Calculated properties

HSE06 predicts that Cs₂ZnSF₂ [Pnma, orthorhombic] has a theoretical direct band gap of 4.42 eV, a theoretical Eg (with SOC) of 4.15 eV, a ρ of 4.26 g/cm3 and an energy relative to competing phases of 28 meV atom⁻¹.
PBEsol, with HSE06's band energies gives AlSb [F4̄3m, cubic] (carriers: holes) a hole mobility μh along the most favorable axis, calculated with full matrix elements of 540 cm²/(V s), a μ(m*_DOS/m0)^(3/2) for holes of 250 cm²/(V s), a momentum scattering time of holes of 120 fs, a magnitude of the thermoelectric power α for hole doping of 10¹⁸ cm⁻³ within that model of 370 μV K⁻¹, an acoustic-phonon contribution to the hole resistivity, to the nearest 5% of 30 % and a hole density-of-states effective mass (HSE06 bands) of 0.61 m₀.
r²SCAN predicts that ZnGa₂GeN₄ [P4̄2m, tetragonal] has a magnetization M of 0.00 Bohr magnetons per atom.
GGA-PBEsol gives LuHf₃Be₄Ge₄ [P6̄m2, hexagonal] a K0 of 134 GPa.
HSE06 gives TiPo2O6 [Aea2] a mean atomic volume of 13.2 Å³ per atom.
r²SCAN predicts that Ge₃As₄ [I4̄2m, tetragonal] has a heat of formation of 0.00 eV atom⁻¹.
G₀W₀@r²SCAN predicts that 1T-GeTe₂ [P3̄m1, trigonal] has an electron λ_inel (5 eV, G₀W₀) of 1.3 nm, a hot-hole lifetime at 2 eV (G0W0) of 2.5 fs and a hot-hole inelastic mean free path λh at 2 eV from one-shot GW of 1.8 nm.
HSE06, on the structure from r²SCAN gives GdAlNb₂O₆ [C2, monoclinic] a high-frequency dielectric constant (HSE06) of 6.40.
r²SCAN gives Cs₂YbCdF₆ [Fm3̄m, cubic] a K0 of 57 GPa.
r²SCAN, with independent particles gives MgTi₂N₃ [P3̄m1, trigonal] a film k at 248 nm of 1.39 and a film RI at 248 nm of 2.62.
r²SCAN predicts that Li2MgSi [F-43m] has a magnetization M of 0.00 Bohr magnetons per atom.
linear response in r²SCAN predicts that AlB₂ [I4₁/amd, tetragonal] has a λep of 0.39.
HSE06 predicts that NaLuF₄ [P3, trigonal] has a theoretical direct band gap of 9.57 eV.
a fit to the RPA's screening (on r²SCAN's bands) predicts that TiTeSe₂O₈ [Ibca, orthorhombic] has a range-separation parameter of the model dielectric function of 1.32 Å⁻¹.
HSEsol gives ZnSb₂ [P4₁2₁2, tetragonal] a mean atomic volume of 30.4 Å³ per atom.
Boltzmann equation in PET-MAD, on a structure that the potential relaxed and DFT didn't predicts that beta-MoSi₂ (temperature: 300) has a direction-averaged lattice thermal conductivity at 300 K from the phonon BTE with a machine-learning interatomic potential of 13.52 W m⁻¹ K⁻¹, a lattice thermal conductivity along the most conductive direction at 300 K from the Boltzmann transport equation with a machine-learned potential of 17.34 W m⁻¹ K⁻¹, a κL along the lowest-κ direction at 300 K (MLIP, BTE) of 11.60 W m⁻¹ K⁻¹, a κph anisotropy ratio (max/min, 300 K, MLFF + BTE) of 1.49, an average isotopically pure lattice thermal conductivity at 300 K (BTE, machine-learning potential) of 14.49 W m⁻¹ K⁻¹ and a mean frequency-normalised phonon linewidth at 300 K from MLIP-based Boltzmann transport of 0.62 %. When MoSi2 (tetragonal, I4/mmm) is measured, the thermal conductivity is 0.485 W/(cm K) (300 K).